At the MACE-MPA-0 (machine-learned potential) level, TiAl3-type VPt3 (ε_biax = -0.75% in the (100) plane) shows a ΔE vs. the undeformed cell of 1.799 meV per atom and a ⟨σ∥⟩ (tension positive) of -2.615 GPa.
At the PBEsol level, Bi2InGaC2O2 [P3m1] shows an orientationally averaged effective hole mass (harmonic average) of 0.289 mₑ, an arithmetic mean of the Voigt and Reuss shear moduli of 50.89 GPa, a modulus of elasticity (Hill average) of 134.7 GPa, an elastic stiffness constant C11 of 191.5 GPa and an elastic stiffness constant C12 of 93.48 GPa.
According to optPBE-vdW, Au2CoSn [F-43m] has an electronic DOS in a window of about ±0.2 eV centered on the Fermi energy of 0.869 states/eV per atom, an average vF of 3.297 10⁵ m/s, a spin polarisation near the Fermi level of -61.25 % and a largest atomic spin magnetic moment of 1.332 μ_B.
According to r2SCAN, Mg1 N1 V3 [Pm-3m] has a bulk elastic modulus of 199 GPa.
At the r2SCAN level, Ag6 Al5 Ti1 [Cmmm] (ε_biax = +0.5% in the (001) plane) shows an electronic DOS in a window of about ±0.4 eV centered on the Fermi energy of 0.407 states/eV per atom, a ΔE vs. the undeformed cell of 0.263 meV per atom and a ⟨σ∥⟩ (tension positive) of 0.447 GPa.
At the r2SCAN level, Ag3 Au1 Cu16 Hf4 [P-43m] (pressure: 4.5 GPa) shows an average volume per atom of 13.3 Å3/atom.
At the B1WC level, C5H6O2 [P2_1/c] (pressure: 4.5 GPa) shows a calculated minimum direct band gap of 3.746 eV.
According to PBEsol, C7 Ta4 Zr3 [R3m] has an average volume per atom of 11.7 Å3/atom.
At the r2SCAN+rVV10 level, Bi2 Cl1 La1 O4 [P4/mmm] (ε_biax = +1% in the (001) plane) shows an orientationally averaged effective hole mass (harmonic average) of 1.085 mₑ, an optical transition energy (median) of 6.616 eV, a ΔE vs. the undeformed cell of 2.123 meV per atom and a ⟨σ∥⟩ (tension positive) of 2.181 GPa.
At the r2SCAN level, C1 P2 Si1 [P1] shows an average volume per atom of 16.0 Å3/atom.
At the vdW-DF-cx level, Fe3 Mn2 Ni5 [P4/mmm] (remark: doubtful: it includes the strain energy of another functional's geometry) shows an E_f of -0.01 eV/atom.
At the PBEsol level, vanadium digermanide [Fddd] shows an average volume per atom of 14.3 Å3/atom.